the gas-phase dissociative ionization e⁻ + Hf(SMe)4 → Hf(SMe)3 + SMe⁺ (rearranged) + 2 e⁻ / PBE0-D3(BJ)//ωB97X-D3(BJ) (remark: not checked against measurements) / thermochemical threshold energy at 0 K 11.95 eV